DFT results

HSEsol predicts that neutral Sb_As (site 3 of 3) in Ga3As2Sb (No. 115) (supercell of 24 atoms) has a calculated largest gap near EF of 0.719 eV and a calculated HOMO-LUMO energy gap ΔEHL of 0.719 eV.

PET-OMat-S+D3(BJ) (machine-learned potential) predicts that Bi_Ca in CaF2 (calcium fluoride) (No. 225) (1 in every 8 substituted) has a substitution energy of 7.5 eV.